The reaction NH2* → NH2(g) (desorption of a radical) at a surface C atom on otherwise H-terminated diamond (111) surface (with an H-terminated C neighbour, 0.88 nm² supercell) was studied in rev-vdW-DF2//r2SCAN+rVV10 (remark: not checked against measurements), where its desorption energy equals 3.83 eV.
The reaction Cl* → Cl(g) (desorption of a radical) at a surface In atom on otherwise clean InSb(110) (a neighbouring Sb bears nothing, 1.80 nm² cell) was studied in rev-vdW-DF2//r2SCAN+rVV10 (remark: not checked against measurements), where its desorption energy equals 2.82 eV.